Computed values

trigonal NaSrInF₆ (P312), under 2.5 GPa pressure
functional: GGA-PBEsol
calculated smallest direct gap: 5.684 eV